{"formula": "a-Y0.79Al0.21O1.35N0.1", "xc": "r2SCAN with HSE06's shift", "remark": "a learned potential made the glass", "theoretical optical gap E_opt from Tauc extrapolation [eV]": 4.22, "index of refraction at 633 nm": 1.986}
{"formula": "a-PbO–Bi2O3–SiO2–La2O3 (45.5 mol% PbO, 18.8 mol% Bi2O3, 24.7 mol% SiO2, 11 mol% La2O3)", "xc": "r2SCAN with HSE06's shift", "remark": "a learned potential made the glass", "theoretical optical gap E_opt from Tauc extrapolation [eV]": 3.31, "index of refraction at 633 nm": 2.207}
{"formula": "a-HfO2–Lu2O3 (92.5 mol% HfO2, 7.5 mol% Lu2O3)", "xc": "r2SCAN with HSE06's shift", "remark": "a learned potential made the glass", "theoretical optical gap E_opt from Tauc extrapolation [eV]": 5.52, "index of refraction at 633 nm": 2.064}
{"formula": "amorphous Al52Si25P23 oxide", "xc": "r2SCAN with HSE06's shift", "remark": "a learned potential made the glass", "theoretical optical gap E_opt from Tauc extrapolation [eV]": 6.73, "index of refraction at 633 nm": 1.541}
{"formula": "amorphous As33Se67", "xc": "r2SCAN with HSE06's shift", "remark": "a learned potential made the glass; this method failed a lab check: Tauc gap, between like materials", "theoretical optical gap E_opt from Tauc extrapolation [eV]": 1.63}
{"formula": "a-HfO2–Al2O3–TiO2–ZrO2 (67.5 mol% HfO2, 18.3 mol% Al2O3, 7.1 mol% TiO2, 7.1 mol% ZrO2)", "xc": "r2SCAN with HSE06's shift", "remark": "a learned potential made the glass", "theoretical optical gap E_opt from Tauc extrapolation [eV]": 4.40, "index of refraction at 633 nm": 2.009}
{"formula": "a-Ge25Te14Se47S14 (at.%)", "xc": "r2SCAN with HSE06's shift", "remark": "a learned potential made the glass; this method failed a lab check: Tauc gap, between like materials", "theoretical optical gap E_opt from Tauc extrapolation [eV]": 1.54}
{"formula": "amorphous Sn37In31Si23Hf9 oxide", "xc": "r2SCAN with HSE06's shift", "remark": "a learned potential made the glass", "theoretical optical gap E_opt from Tauc extrapolation [eV]": 3.08, "index of refraction at 633 nm": 1.938}
{"formula": "a-Al2O3–HfO2 (39.9 mol% Al2O3, 60.1 mol% HfO2)", "xc": "r2SCAN with HSE06's shift", "remark": "a learned potential made the glass", "theoretical optical gap E_opt from Tauc extrapolation [eV]": 5.77, "index of refraction at 633 nm": 1.894}
{"formula": "a-B2O3–SiO2–P2O5 (38.2 mol% B2O3, 47.3 mol% SiO2, 14.5 mol% P2O5)", "xc": "r2SCAN with HSE06's shift", "remark": "a learned potential made the glass", "theoretical optical gap E_opt from Tauc extrapolation [eV]": 7.64, "index of refraction at 633 nm": 1.476}
{"formula": "a-Ge36Se57S7 (at.%)", "xc": "r2SCAN with HSE06's shift", "remark": "a learned potential made the glass; this method failed a lab check: Tauc gap, between like materials", "theoretical optical gap E_opt from Tauc extrapolation [eV]": 1.59}
{"formula": "a-Al2O3–SiO2 (40.8 mol% Al2O3, 59.2 mol% SiO2)", "xc": "r2SCAN with HSE06's shift", "remark": "a learned potential made the glass", "theoretical optical gap E_opt from Tauc extrapolation [eV]": 6.11, "index of refraction at 633 nm": 1.599}
{"formula": "a-As5Sb60Se35 (at.%)", "xc": "r2SCAN with HSE06's shift", "remark": "a learned potential made the glass; this method failed a lab check: Tauc gap, between like materials", "theoretical optical gap E_opt from Tauc extrapolation [eV]": 0.444}
{"formula": "a-Al0.77Hf0.17Sr0.06O1.4N0.11", "xc": "r2SCAN with HSE06's shift", "remark": "a learned potential made the glass", "theoretical optical gap E_opt from Tauc extrapolation [eV]": 5.20, "index of refraction at 633 nm": 1.794}
{"formula": "a-SiO2–B2O3–TiO2 (60.6 mol% SiO2, 14.3 mol% B2O3, 25.1 mol% TiO2)", "xc": "r2SCAN with HSE06's shift", "remark": "a learned potential made the glass", "theoretical optical gap E_opt from Tauc extrapolation [eV]": 4.91, "index of refraction at 633 nm": 1.628}
{"formula": "amorphous Sb17Ge9Se64Te10", "xc": "r2SCAN with HSE06's shift", "remark": "a learned potential made the glass; this method failed a lab check: Tauc gap, between like materials", "theoretical optical gap E_opt from Tauc extrapolation [eV]": 1.29}